Computed values

crystal  symmetry  system  functional  remark  initial-state term of ΔEB(Ga 2p) (defective minus perfect crystal) [eV]
zinc-blende GaSb  F-43m  vacancy of Sb, charge +1, atom: Ga with 3 Sb at 2.60 to 2.61 Å, 3.2 Å from the defect  r²SCAN ΔSCF  such values missed their lab check, which had only other elements; one k-point can split like atoms by about 0.3 eV  0.68